Crystal, Symmetry, Functional, D_calc [g/cm3], Decomposition energy ΔE_d (compound minus competing phases) [meV per atom], Atomization energy per atom [eV atom⁻¹], DOS(E_F) [per eV per atom]
La3Ni4P4, Immm, r2SCAN, 6.77, 35, 5.16, 0.44